Ge vacancy near the interface of SiO2 on relaxed Si0.75Ge0.25(001), in the Si0.75Ge0.25, 7.9 Å away from interface 1, site bonded to 1 germanium and 3 silicon atoms / DFT-r2SCAN (remark: one site in one model; not converged with the cell's size; the same calculation in HSE06 missed its lab check) / U_eff (q = -1) 0.38 eV / U_eff (q = -2) 0.48 eV / U_eff (q = -3) 0.21 eV
wurtzite-type GaN with zinc substituted on 12.5% and tungsten on 4.17% of the cation sites, fully relaxed Ga40Zn6W2N48 supercell, one special quasi-random structure / r²SCAN+rVV10 (remark: not checked against measurements) / static dielectric constant perpendicular to c at fixed strain 10.78 / ε_33^S (static) 12.58
Ta-N bond-breaking reaction in wet etching of an oxidized tantalum nitride surface (modeled as the cluster TaO(OH)2-NHTaO(OH)2) by aqueous HF, pathway with the entering group first bound to the metal, at 1 M etchant with 3 more explicit waters / LC-ωPBE-D3(BJ)/SMD//B3LYP-D4 (remark: this method missed its lab check; the change with temperature is unreliable; B3LYP-D4 and ωB97M-V disagree, so the saddle may be misplaced; a lower path may exist; the metal has fewer neighbors than in many solids, so may react far more easily than its film; the metal may hold too few waters; ωB97M-V's barriers on metals are below measured ones; forms with a further bridge, which can be much lower, were left out) / decadic logarithm of the Eyring–Polanyi rate per bond in s⁻¹ at 80 °C with etchant at 1 mol dm⁻³ -9.7
RhCl(CO)2 adsorbed on NH-precovered Rh(111) with 4.0 NH per nm², 1.01 nm² of surface per periodic cell / optB88-vdW//rev-vdW-DF2 (remark: the same calculation in rev-vdW-DF2 missed its lab check on clean surfaces) / surface binding energy of the adsorbate, E_b (negative if bound) -3.43 eV / adsorption energy penalty vs. the clean surface (positive = weaker binding) 0.10 eV
SiF3CH3 on the Si-terminated tetragonal MoSi2(112) surface at an initial F coverage of 14.5 atoms/nm², 1.24 nm² of surface per periodic cell / optB88-vdW//rev-vdW-DF2 (remark: the same calculation in rev-vdW-DF2 missed its lab check on clean surfaces; the surface itself rearranges; the layer rearranges into a lower form than its reference; an adsorbed state may be short-lived; may include a further rebuilding of the surface) / surface binding energy of the adsorbate, E_b (negative if bound) -0.60 eV / adsorption energy penalty vs. the clean surface (positive = weaker binding) -0.22 eV
Al(C2H5)3 adsorbed on Al/Ni-terminated NiAl(110) precovered with 5.3 C2H5 per nm², 0.94 nm² cell / rev-vdW-DF2 (remark: the layer rearranges into a lower form than its reference; an adsorbed state may be short-lived) / Bader charge on the adsorbate (net) 0.00 e / work function shift upon adsorption 0.22 eV / top harmonic vibrational frequency of the adsorbed species 2980 cm-1
cubic platinum (Pt) in Fm-3m, (111)[1-10] shear loading, all other σ_ij = 0 / DFT-PBEsol (remark: sensitive to the electronic smearing) / true shear stress τ at γ = 7% 1.95 GPa / true shear stress τ at γ = 10.5% 1.14 GPa
amorphous InGaZnO4 of low density (5.53 g/cm³), Ga atom (with a share of the trapped electrons; neighbours O at 1.89, 1.89 and 1.91 Å; nearest metal In at 2.73 Å; 1.66 Å from the defect) at an O vacancy (charge 0; the missing O was bonded to 2 In and 1 Ga; nearest metals In at 1.5 Å, Ga at 1.7 Å, In at 2.5 Å, Zn at 3.2 Å and In at 3.5 Å) / DFT-r2SCAN (remark: a learned potential made the glass) / sphere-projected s population difference for the same atom (defective minus defect-free) 0.08